r²SCAN+rVV10 predicts that InGa₃Sb₄ (110) (No. 215) has an electron affinity (semilocal DFT) of 4.26 eV and an IE (semilocal DFT) of 4.62 eV.

r²SCAN+rVV10 predicts that Ca₃Al₃N₅ (10-1) (No. 2) (remark: about 0.5 eV more on a face of like energy) has an electron affinity (semilocal DFT) of 0.06 eV and an IE (semilocal DFT) of 3.23 eV.

r²SCAN+rVV10 gives MgSb₂Te₄ (0001) (No. 166) an electron affinity (semilocal DFT) of 4.02 eV and an IE (semilocal DFT) of 4.64 eV.

r²SCAN+rVV10 predicts that Bi₂AsS₂ (20-1) (No. 12) has an electron affinity (semilocal DFT) of 3.79 eV and an IE (semilocal DFT) of 4.20 eV.